film of hexagonal magnesium(101̄1) on tetragonal FeNi(001), lattice match 4 / r2SCAN+rVV10 / work of separation 2.84 J/m² / shortest distance across 2.47 Å / contact potential -0.650 eV
film of cubic boron phosphide (100) on trigonal tellurium(101̄0) / r2SCAN+rVV10 / work of separation 1.84 J/m² / shortest distance across 2.26 Å / interface dipole 0.356 eV
Cu₃Au(111) on top of tetragonal zirconia-type hafnium oxide (101) / r2SCAN+rVV10 (remark: this method failed a lab check: a work of adhesion's change between two substrates) / work of separation 0.800 J/m² / work of adhesion (at most twice the metal's surface energy) 0.804 J/m² / contact angle 120 degrees
film of palmierite-type barium orthovanadate (011̄2) on cubic gallium arsenide (110) / r2SCAN+rVV10 / work of separation 0.836 J/m² / shortest distance across 2.02 Å / interface dipole -2.07 eV